1. orthorhombic FeMnP$_{2}$ (Pmc2$_{1}$, orthorhombic): r2SCAN+rVV10 maximum magnetic moment on an individual atom 2.00 μB, magnetization 0.00 T, modulus of the electron spin polarization P(E$_{F}$) 0.00 %, energy change from FM to the most stable non-FM ordering -61 meV per magnetic atom
2. tetragonal ZnLiKS$_{2}$ (I-4m2, tetragonal): Boltzmann equation in r2SCAN+rVV10 r2SCAN BTE coherent share of κ$_{lat}$ at room temperature 2.85 %, ratio of maximum to minimum directional lattice thermal conductivity at room temperature from the Boltzmann transport equation with the r2SCAN functional 2.46, minimum principal component of κ$_{ph}$(300 K) from the BTE at the r²SCAN level 1.75 W m⁻¹ K⁻¹, mean ratio of phonon line width to phonon frequency at room temperature (DFT-BTE, r2SCAN) 1.94 %, r2SCAN BTE lattice thermal conductivity at room temperature, averaged over x, y and z 3.46 W m⁻¹ K⁻¹, orientationally averaged lattice contribution to the thermal conductivity for a crystallite size of 50 nm at room temperature (vdW-corrected r2SCAN) 2.2 W m⁻¹ K⁻¹
3. cubic RhSbS (P2$_{1}$3, cubic): HSE06 with spin-orbit coupling where it matters, at 300 K m*$_{DOS}$,e (HSE06) 4.51 m0
4. Ruddlesden-Popper Fe$_{2}$La$_{2}$BaO$_{7}$: r²SCAN volume 13.4 Å^3/atom
5. Sr6ScAl(BO3)6 (R-3): HSE06 calculated E$_{gap}$ 6.89 eV
6. rhombohedral PtCa$_{4}$O$_{6}$(12-32) slab (R-3c, rhombohedral): r²SCAN surface energy per unit area 1.31 J m-2
7. NaCl-type InTe: r2SCAN+rVV10, for the best-conducting or the mean polarisation photon energy for an interband contribution of 1 to the imaginary permittivity (light polarized along the best-conducting direction or polarization-averaged) 1.74 eV, lowest plasmon energy for the electric field along the most conductive direction or averaged over directions 1.63 eV
8. orthorhombic ScBi$_{2}$S$_{4}$Br(001) slab (Pnma, orthorhombic): r2SCAN+rVV10 surface energy per unit area 0.18 J m-2